Relaxed structures from a DFT study of the aqueous equilibrium [VO2(C4H6O6)(H2O)3]⁺ ⇌ [VO(C4H4O6)(OH)(H2O)2] + H2O + H⁺; ligand, in any protonation state: L-tartrate

They can include metastable forms and fragments. Learned potentials proposed many of the starting structures.

A dissolved species (4 C, 9 H, 10 O and 1 V atoms, singlet), relaxed in B3LYP-D4 in a continuum of water:
24
pbc="F F F"
V -0.982 1.281 -0.895
O -1.291 -2.727 -0.686
C -1.146 -1.526 -0.508
O -1.174 -0.622 -1.443
C -0.915 -0.908 0.885
O -0.792 0.477 0.712
C 0.325 -1.495 1.57
O 1.513 -1.378 0.821
C 0.499 -0.861 2.959
O -0.375 -0.85 3.803
O 1.695 -0.337 3.184
H -1.795 -1.146 1.507
H 0.126 -2.565 1.748
O -0.017 2.772 -0.674
O -2.478 1.777 -0.913
O 1.382 0.497 -1.17
O -0.72 1.431 -2.967
H 1.477 -0.626 0.18
H 2.239 -0.479 2.376
H -0.502 3.615 -0.669
H 2.015 1.232 -1.172
H 1.548 0.011 -1.994
H -0.746 0.572 -3.425
H 0.115 1.854 -3.231

A dissolved species (4 C, 7 H, 9 O and 1 V atoms, singlet), relaxed in B3LYP-D4 in a continuum of water:
21
pbc="F F F"
V 0.212 -2.003 -1.246
O -1.508 -1.4 1.593
C -1.524 -0.23 1.28
O -2.389 0.662 1.75
C -0.559 0.399 0.27
O 0.332 -0.56 -0.222
C 0.254 1.539 0.927
O 0.92 1.12 2.086
C 1.224 2.125 -0.101
O 2.431 2.049 -0.003
O 0.591 2.717 -1.108
H -1.172 0.823 -0.543
H -0.449 2.334 1.214
O 1.304 -1.807 -2.629
O -1.272 -2.16 -1.747
O 0.703 -3.433 -0.318
H 1.615 0.483 1.851
H 0.967 -1.798 -3.542
H 0.079 -4.159 -0.142
H 1.237 3.058 -1.757
H -2.996 0.24 2.388

A dissolved species (4 C, 7 H, 9 O and 1 V atoms, singlet), relaxed in B3LYP-D4 in a continuum of water:
21
pbc="F F F"
V -1.142 -1.545 0.058
O 0.083 -1.928 1.536
C 0.652 -0.888 2.089
O 1.519 -0.935 2.946
C 0.111 0.425 1.48
O -1.114 0.084 0.895
C 1.085 0.898 0.379
O 1.184 -0.195 -0.504
C 0.515 2.162 -0.263
O 0.613 3.257 0.248
O -0.114 1.936 -1.418
H -0.01 1.202 2.249
H 2.053 1.166 0.832
O -1.687 -0.432 -1.593
O -2.521 -2.21 0.42
O -0.311 -2.742 -0.971
H 1.733 0.014 -1.276
H -0.475 2.77 -1.778
H -1.619 -0.882 -2.453
H -1.169 0.402 -1.66
H 0.614 -2.557 -1.216

A dissolved species (4 C, 9 H, 10 O and 1 V atoms, singlet), relaxed in B3LYP-D4 in a continuum of water:
24
pbc="F F F"
V 0.562 -0.1 1.777
O -1.485 -2.298 -1.045
C -1.866 -1.148 -0.973
O -2.897 -0.748 -0.236
C -1.202 0.012 -1.718
O -0.275 -0.446 -2.663
C -0.568 0.986 -0.7
O 0.432 0.333 0.031
C 0.04 2.186 -1.44
O 1.34 2.363 -1.265
O -0.623 2.931 -2.132
H -1.99 0.558 -2.258
H -1.358 1.386 -0.042
O 1.818 0.785 2.692
O 2.689 -0.908 0.776
O -0.792 0.47 2.344
O 0.467 -1.852 2.128
H 1.518 1.436 3.349
H -0.34 -2.179 2.559
H 3.212 -1.424 1.409
H 2.504 -1.527 0.052
H 0.417 -0.962 -2.215
H 1.678 1.653 -0.676
H -3.28 -1.505 0.247

A dissolved species with 12 outer waters (4 C, 33 H, 22 O and 1 V atoms, singlet), relaxed in B3LYP-D4 in a continuum of water:
60
pbc="F F F"
V -1.51 0.182 -0.941
O -1.461 -3.867 -0.656
C -1.488 -2.644 -0.489
O -1.405 -1.778 -1.438
C -1.629 -1.99 0.893
O -1.658 -0.606 0.704
C -0.488 -2.389 1.846
O 0.807 -2.206 1.319
C -0.641 -1.587 3.144
O -1.655 -1.6 3.82
O 0.412 -0.865 3.488
H -2.575 -2.344 1.338
H -0.615 -3.452 2.108
O -0.844 1.723 -0.415
O -2.997 0.54 -1.339
O 0.966 -0.414 -0.549
O -0.726 0.281 -2.807
H 0.849 -1.482 0.618
H 1.119 -1.035 2.824
H -1.42 2.572 -0.44
H 1.58 0.308 -0.278
H 1.31 -0.793 -1.389
H -0.03 -0.405 -2.997
H -0.327 1.181 -3.03
O 2.091 -4.346 0.216
H 1.706 -3.556 0.667
H 3.029 -4.365 0.459
O 1.266 -1.526 -3.025
H 1.146 -2.495 -2.823
H 1.987 -1.46 -3.667
O -1.953 0.382 5.817
H -1.81 -0.313 5.14
H -1.06 0.677 6.05
O -1.236 4.889 -2.746
H -1.944 5.012 -3.396
H -0.741 4.092 -3.051
O 0.338 2.065 2.022
H 0.154 1.358 2.661
H -0.145 1.811 1.199
O 2.285 3.314 -1.714
H 2.384 2.742 -0.914
H 2.113 4.204 -1.369
O 0.913 -4.108 -2.296
H 1.454 -4.214 -1.48
H -0.002 -4.138 -1.955
O 2.51 1.627 0.431
H 3.366 1.443 0.847
H 1.879 1.833 1.164
O -0.823 4.62 1.953
H -0.372 3.757 2.097
H -0.106 5.268 1.873
O -2.172 3.912 -0.364
H -1.856 4.375 -1.179
H -1.702 4.32 0.402
O -0.198 -5.898 0.864
H -0.761 -5.222 0.435
H 0.701 -5.54 0.725
O 0.285 2.637 -3.362
H 0.651 2.659 -4.26
H 1.047 2.854 -2.754

A dissolved species with 12 outer waters (4 C, 33 H, 22 O and 1 V atoms, singlet), relaxed in B3LYP-D4 in a continuum of water:
60
pbc="F F F"
V -0.537 0.042 -0.646
O -0.843 -3.965 -0.151
C -0.906 -2.738 -0.11
O -0.239 -1.937 -0.872
C -1.803 -1.982 0.884
O -1.648 -0.616 0.623
C -1.447 -2.315 2.343
O -0.077 -2.193 2.651
C -2.283 -1.421 3.272
O -3.495 -1.366 3.236
O -1.576 -0.698 4.132
H -2.849 -2.289 0.709
H -1.759 -3.353 2.537
O -0.253 1.641 0.048
O -1.494 0.337 -1.892
O 1.185 -0.51 1.11
O 1.16 0.038 -1.728
H 0.389 -1.507 2.08
H -0.628 -0.94 4.018
H -0.351 2.475 -0.505
H 1.562 0.244 1.626
H 1.938 -0.95 0.653
H 1.846 -0.622 -1.44
H 1.602 0.959 -1.795
O 2.867 -1.742 -0.65
H 2.611 -2.702 -0.555
H 3.832 -1.713 -0.727
O -1.799 3.68 -3.613
H -1.873 4.376 -4.283
H -1.345 2.913 -4.047
O -0.661 2.084 2.761
H -0.652 1.905 1.794
H -1.077 1.301 3.157
O 2.048 -4.283 -0.238
H 2.01 -4.334 0.749
H 1.104 -4.291 -0.487
O -3.717 -1.525 -2.214
H -3.476 -2.279 -1.654
H -2.976 -0.901 -2.105
O 3.447 2.766 0.524
H 4.327 2.361 0.567
H 2.949 2.376 1.28
O 2.202 2.39 -1.882
H 2.678 2.52 -1.022
H 1.421 2.982 -1.82
O -0.19 3.8 -1.451
H -0.798 3.873 -2.232
H -0.212 4.658 -1.001
O 1.653 -4.34 2.496
H 2.402 -4.106 3.064
H 1.015 -3.594 2.594
O 2.02 1.622 2.604
H 1.088 1.876 2.826
H 2.465 1.451 3.448
O -3.669 2.318 -1.991
H -3.134 2.882 -2.587
H -3.08 1.562 -1.821
O -0.563 1.379 -4.383
H -0.814 0.923 -3.555
H 0.401 1.473 -4.326

A dissolved species with 12 outer waters (4 C, 31 H, 21 O and 1 V atoms, singlet), relaxed in B3LYP-D4 in a continuum of water:
57
pbc="F F F"
V -0.579 -1.353 -1.86
O -1.509 -0.741 1.277
C -1.618 0.432 0.957
O -2.392 1.305 1.555
C -0.814 1.034 -0.194
O -0.083 0.042 -0.862
C 0.149 2.108 0.367
O 0.891 1.659 1.467
C 1.042 2.625 -0.764
O 2.262 2.528 -0.721
O 0.36 3.162 -1.744
H -1.525 1.526 -0.879
H -0.47 2.953 0.702
O 0.39 -1.372 -3.312
O -2.12 -1.181 -2.216
O -0.348 -2.858 -0.973
H 1.566 0.979 1.206
H 0.009 -1.202 -4.24
H -1.137 -3.383 -0.603
H 0.938 3.503 -2.52
H -2.69 0.959 2.472
O 2.784 -0.236 1.113
H 3.556 0.001 0.579
H 3.111 -0.338 2.045
O -3.216 -2.71 2.131
H -2.953 -3.057 2.997
H -2.645 -1.923 1.985
O -0.023 0.573 3.975
H 0.264 -0.361 3.864
H 0.226 1.005 3.131
O 0.899 -2.03 3.631
H 1.013 -2.37 2.703
H 0.638 -2.79 4.172
O 1.713 4.019 -3.773
H 1.612 4.979 -3.877
H 2.658 3.879 -3.508
O 4.079 3.308 -2.664
H 3.51 3.036 -1.907
H 4.636 4.023 -2.319
O 3.335 -0.72 3.735
H 3.243 0.069 4.289
H 2.489 -1.214 3.852
O -0.638 -0.949 -5.673
H -1.575 -0.711 -5.453
H -0.261 -0.155 -6.083
O -3.176 -0.472 -4.771
H -2.945 -0.66 -3.839
H -3.442 0.461 -4.778
O -2.726 0.489 3.974
H -1.736 0.519 4.093
H -3.082 1.171 4.564
O 1.537 -2.712 1.097
H 2.005 -1.86 0.945
H 0.864 -2.765 0.385
O -2.325 -4.217 0.039
H -3.065 -4.3 -0.583
H -2.688 -3.708 0.811

A dissolved species with 12 outer waters (4 C, 31 H, 21 O and 1 V atoms, singlet), relaxed in B3LYP-D4 in a continuum of water:
57
pbc="F F F"
V 0.445 0.179 -3.093
O -1.855 -1.216 -0.203
C -2.247 -0.055 -0.265
O -3.375 0.377 0.231
C -1.435 1.06 -0.929
O -0.308 0.523 -1.55
C -0.981 2.072 0.15
O -0.415 1.442 1.266
C -0.004 3.089 -0.455
O 1.028 3.396 0.127
O -0.384 3.569 -1.611
H -2.087 1.571 -1.656
H -1.869 2.631 0.485
O 1.995 0.995 -3.177
O -0.433 0.641 -4.337
O 0.632 -1.593 -3.159
H 0.403 0.927 1.018
H 2.6 0.955 -2.354
H 0.808 -1.966 -2.238
H 0.333 4.155 -2.047
H -3.888 -0.344 0.755
O 3.518 1.025 -1.066
H 2.97 0.712 -0.309
H 3.595 2 -0.97
O 0.749 -2.191 -0.595
H -0.181 -1.915 -0.443
H 0.859 -3.082 -0.173
O -2.16 -2.305 2.414
H -1.851 -1.481 2.865
H -1.982 -2.119 1.47
O 1.453 -1.06 3.406
H 0.587 -0.616 3.576
H 2.011 -0.852 4.171
O 1.779 -0.065 0.821
H 1.858 -0.389 1.747
H 1.466 -0.852 0.311
O 1.468 4.884 -2.858
H 1.415 5.85 -2.788
H 2.292 4.633 -2.379
O 0.263 -3.596 3.079
H -0.635 -3.252 2.872
H 0.786 -2.78 3.244
O -1.097 0.009 3.458
H -1.491 0.527 4.175
H -1.015 0.621 2.687
O -4.638 -1.323 1.7
H -5.154 -1.985 1.212
H -3.874 -1.817 2.086
O 1.153 -4.54 0.696
H 0.578 -5.272 0.426
H 0.822 -4.262 1.592
O 3.391 3.835 -1.143
H 4.024 4.408 -0.685
H 2.589 3.808 -0.571
O -1.822 -2.814 -3.826
H -0.954 -2.412 -3.607
H -1.737 -3.739 -3.553
